TiN(111), with a full layer of NH in the places of the next N, MoF6 adsorbed, 0.93 nm² cell by transition-state theory on r2SCAN+rVV10 (remark: not checked against measurements; crowded by its periodic images; the adsorbed molecule is an ion) → Arrhenius activation energy of molecular desorption (250 °C) 2.01 eV, log10 of the prefactor of molecular desorption in s⁻¹ (250 °C) 15.0, log10 of the rate constant of molecular desorption in s⁻¹ (150 °C) -8.9, log10 of the rate constant of molecular desorption in s⁻¹ (250 °C) -4.3, log10 of the rate constant of molecular desorption in s⁻¹ (350 °C) -1.2, log10 of the rate constant of molecular desorption in s⁻¹ (450 °C) 1.0
(0001) surface of wurtzite CoO bearing 5.7 bridging OH groups per square nanometre, representing cobalt native oxide, HfCl4 adsorbed on a full inhibitor layer of butylphosphonic acid (bound by BuPO3H2 → PC4H10O3* + H*; 2.8 per nm²), less one molecule per cell,, A = 1.40 nm² per cell by transition-state theory on r2SCAN+rVV10 (remark: not checked against measurements; with estimated vibrations) → Arrhenius activation energy of molecular desorption (250 °C) 3.03 eV, log10 of the prefactor of molecular desorption in s⁻¹ (250 °C) 17.9, log10 of the rate constant of molecular desorption in s⁻¹ (150 °C) -18.2, log10 of the rate constant of molecular desorption in s⁻¹ (250 °C) -11.3, log10 of the rate constant of molecular desorption in s⁻¹ (350 °C) -6.6
amorphous MoO3 with 4.1 OH per nm² (a model of molybdenum's native oxide), MoO2Cl2 adsorbed on a full inhibitor layer of pyridine (bound by pyridine → C5H4N* + H*; 2.0 per nm²), less one molecule per cell,, 1.46 nm² cell by transition-state theory on HSE06-D3(BJ)//r2SCAN+rVV10 (remark: not checked against measurements; a better pose may have been missed; its electronic state is in doubt; one patch of a glass that a learned potential made; with estimated vibrations) → Arrhenius activation energy of molecular desorption (400 °C) 1.10 eV, log10 of the rate constant of molecular desorption in s⁻¹ (250 °C) 7.5, log10 of the rate constant of molecular desorption in s⁻¹ (400 °C) 9.9, log10 of the rate constant of molecular desorption in s⁻¹ (550 °C) 11.4
OH/H₂O-terminated GaN(0001), with OH on 3/4 and H₂O on 1/4 of the topmost Ga atoms, MoCl5 adsorbed, A = 1.05 nm² per cell by transition-state theory on optB88-vdW//r2SCAN+rVV10 (remark: not checked against measurements; a lower, reacted state exists; includes a surface proton's move; the polar slab has an unscreened field; the slab has a lower form) → Arrhenius activation energy of molecular desorption (250 °C) 1.82 eV, log10 of the rate constant of molecular desorption in s⁻¹ (150 °C) -1.9, log10 of the rate constant of molecular desorption in s⁻¹ (250 °C) 2.3, log10 of the rate constant of molecular desorption in s⁻¹ (350 °C) 5.1, log10 of the rate constant of molecular desorption in s⁻¹ (450 °C) 7.1
a-HfO₂ slab with 6.7 surface OH per nm², butylsilane adsorbed, A = 1.19 nm² per cell by transition-state theory on ωB97M-V//r2SCAN+rVV10 (remark: not checked against measurements; one patch of a glass that a learned potential made) → Arrhenius activation energy of molecular desorption (250 °C) 0.83 eV, log10 of the rate constant of molecular desorption in s⁻¹ (150 °C) 7.3, log10 of the rate constant of molecular desorption in s⁻¹ (250 °C) 9.3, log10 of the rate constant of molecular desorption in s⁻¹ (350 °C) 10.5, log10 of the rate constant of molecular desorption in s⁻¹ (450 °C) 11.4
hydroxylated hexagonal La2O3(0001), with 10.0 OH per nm², bis(ethylcyclopentadienyl)ruthenium adsorbed, 1.20 nm² cell by transition-state theory on ωB97M-V//r2SCAN+rVV10 (remark: not checked against measurements; the slab has a lower form; the surface has many forms, and lower ones may exist) → Arrhenius activation energy of molecular desorption (250 °C) 0.92 eV, log10 of the rate constant of molecular desorption in s⁻¹ (150 °C) 6.7, log10 of the rate constant of molecular desorption in s⁻¹ (250 °C) 8.8, log10 of the rate constant of molecular desorption in s⁻¹ (350 °C) 10.2, log10 of the rate constant of molecular desorption in s⁻¹ (450 °C) 11.2
bare (110) face of tungsten, WF6 adsorbed on a full inhibitor layer of bis(dimethylamino)dimethylsilane (bound by SiMe2(NMe2)2 → SiC4H12N* + C2H6N*; 1.3 per nm²), less one molecule per cell,, A = 1.48 nm² per cell by transition-state theory on r2SCAN+rVV10 (remark: not checked against measurements; with estimated vibrations) → Arrhenius activation energy of molecular desorption (400 °C) 2.89 eV, log10 of the prefactor of molecular desorption in s⁻¹ (400 °C) 17.7, log10 of the rate constant of molecular desorption in s⁻¹ (250 °C) -10.2, log10 of the rate constant of molecular desorption in s⁻¹ (400 °C) -4.0, log10 of the rate constant of molecular desorption in s⁻¹ (550 °C) 0.0
bare a-Al₂O₃, tetrakis(tert-butoxo)hafnium adsorbed, A = 1.11 nm² per cell by transition-state theory on r2SCAN+rVV10 (remark: crowded by its periodic images; one patch of a glass that a learned potential made) → Arrhenius activation energy of molecular desorption (250 °C) 3.75 eV, log10 of the prefactor of molecular desorption in s⁻¹ (250 °C) 23.3, log10 of the rate constant of molecular desorption in s⁻¹ (150 °C) -21.4, log10 of the rate constant of molecular desorption in s⁻¹ (250 °C) -12.9, log10 of the rate constant of molecular desorption in s⁻¹ (350 °C) -7.1, log10 of the rate constant of molecular desorption in s⁻¹ (450 °C) -2.9